Computed values

Calculations on Ag₂Sb₂TeSe (P2₁/c) ((2,2) superlattice) with DFT (r2SCAN) yield an average bond length from Te to its 4 closest atoms of 2.772 angstrom and an average bond length from Se to its 4 closest atoms of 2.633 angstrom.
With DFT-PBEsol, we obtain for Li₂RbTlTeSe (Pm) ((4,4) superlattice) an average bond length from Te to its 4 closest atoms of 2.802 angstrom and an average bond length from Se to its 4 closest atoms of 2.608 angstrom.
With DFT (r2SCAN), we obtain for Cu2InAlS2TeSe (P1) (3 + 3 superlattice) an average bond length from Te to its 4 closest atoms of 2.634 angstrom.
Calculations on Zn₄S₂TeSe (P222₁) ((2,2) superlattice) with hybrid DFT (HSE06) yield an average bond length from Te to its 4 closest atoms of 2.610 angstrom.